Ca on the Ga site (Ca(Ga)) in GaN (charge +1, spin 1, about Cs symmetry, nucleus: Ga with 4 N at 1.93 to 1.95 Å, 3.4 Å from the atom with the most spin, mean of 2 alike) was studied in PBEsol on HSE06 geometries (remark: the isotropic part lacks core polarization), where its isotropic hyperfine parameter a(⁶⁹Ga) equals -9.51 MHz and its anisotropic part (A∥ − a_iso)/2 of the ⁶⁹Ga hyperfine interaction equals 0.28 MHz.
As on the Ga site (As(Ga)) in β-Ga2O3 (charge +1, spin 1/2, on the Ga site with 4 O at a mean 1.84 Å, about Cs symmetry, nucleus: Ga with 6 O at 1.91 to 2.10 Å, 3.52 Å from the atom with the most spin, mean of 2 alike) was studied in DD-PBE0 on HSE06 geometries (remark: this charge is never the stable one; the isotropic part lacks core polarization), where its isotropic hyperfine parameter a(⁶⁹Ga) equals 24.4 MHz and its anisotropic part (A∥ − a_iso)/2 of the ⁶⁹Ga hyperfine interaction equals 2.45 MHz.